Computed values

Calculations on Al3 Hf3 Ni1 Pd2 in P-62m, #189 with r2SCAN yield a unscreened plasma energy of free electrons of 3.06 eV, a least unscreened plasma energy over polarisations of 1.07 eV, a lowest plasmon of 16.77 eV, a sunlight absorbed by an opaque piece of 43 %, a daylight through a 10 nm film of 19 % and a width of hyperbolic range of 0.36 eV.